- glassy InGaZnO4, O atom (bonded to 2 In, 1 Ga and 1 Zn; 3.65 Å from the defect) at an O vacancy (charge +2; the missing O was bonded to 2 In and 2 Ga; nearest metals Ga at 2.2 Å, In at 2.3 Å, Ga at 2.3 Å, In at 2.7 Å and Zn at 3.0 Å): r²SCAN (remark: not checked against measurements; a learned potential made the glass; includes a lasting rearrangement of the glass; without the cell's charged background, about 0.2 eV higher per unit of positive charge; with the core hole its sign may differ) initial-state O 1s core-level binding energy shift relative to the O average in the defect-free film 0.04 eV, initial-state contribution to the O 1s binding energy shift, referenced to the same atom with no defect present 0.04 eV